Simulation summary

Task: estimate the HSE06 hybrid DFT result for orthorhombic NiZnGe [Pmmm].
Answer: volume per atom 15.0 Å^3/atom

Q: What does HSE12 give for hexagonal YPd2Al [P63/mmc] (at 6 GPa)?
A: The density of electronic states g(E) within roughly 0.2 eV on either side of the Fermi level is 0.421 states/eV per atom.

Q: What does SOGGA give for tetragonal Si2Al [P4/mmm] (at the lattice parameters of Ga2Al)?
A: The density of electronic states g(E) within roughly 0.2 eV on either side of the Fermi level is 0.486 states/eV per atom, the direction-averaged Drude plasma frequency is 11.59 eV, the basal-plane Drude plasma energy ħω_p is 11.53 eV, the bare c-axis plasma frequency ω_p,c is 11.72 eV, the direction-averaged ρλ is 5.068 10⁻¹⁶ Ω m² and the bulk resistivity × MFP, basal plane is 5.220 10⁻¹⁶ Ω m².

Task: estimate the DFT (PBEsol) result for rhombohedral Zr2Cu3Si [R-3m] (at the lattice parameters of Zr2Rh3Si).
Answer: calculated band-gap energy 0.00 eV

Q: What does mBEEF give for orthorhombic Fr2Cu2TiTe4 [C222]?
A: The m_e* is 0.94 m_0.

Task: estimate the DFT (PBEsol) result for rhombohedral Y3AlAs4 [R3m].
Answer: mean high-frequency relative permittivity 8.832 and long-wavelength index of refraction (isotropic average) 2.972

Q: What does r2SCAN+D4 give for Al3Ga5C2O8 [P1] (remark: doubtful: it includes the strain energy of another functional's geometry)?
A: The formation energy per atom is -1.92 eV/atom.

Task: estimate the rVV10 result for triclinic Sb3AsO4F4 [P1].
Answer: volume per atom 16.8 Å^3/atom

Task: estimate the r2SCAN meta-GGA result for Cu3AlS4 [I-42m] (+0.75% uniaxial strain along [001]).
Answer: mean strain normal to the load axis -0.315 %

Task: estimate the PET-OMAD-S+D3(BJ) (machine-learned potential) result for trigonal MgZn2O3 [P3m1].
Answer: mean phonon thermal conductivity κ_ph at a temperature of 300 K 33.94 W/mK, basal-plane (⊥ c) lattice thermal conductivity at room temperature 37.53 W/mK, κ_L along the c axis at room temperature 26.75 W/mK and lattice thermal conductivity (κ_xx + κ_yy + κ_zz)/3 at room temperature with one isotope per element 36.68 W/mK

Task: estimate the HSE06 hybrid DFT result for orthorhombic Na5H4Cl [Immm].
Answer: calculated minimum vertical band gap 4.930 eV, arithmetic mean of the Voigt and Reuss shear moduli 17.20 GPa, VRH Young's modulus 41.50 GPa, VRH Poisson's ratio 0.206, longitudinal acoustic velocity (polycrystalline average) 5.421 km/s and transverse sound velocity v_t of the polycrystalline aggregate 3.298 km/s

Task: estimate the DFT (PBEsol) result for trigonal InGa4BP6 [P3m1].
Answer: Θ_D (elastic) 421.7 K